Task: estimate the r2SCAN+rVV10 result for Br8Hg3Rb2 in No. 12.
Answer: E above hull 41 meV per atom, cohesive energy E_c 2.19 eV/atom, theoretical density 4.98 g cm⁻³ and formation enthalpy with spin-orbit coupling -0.971 eV/atom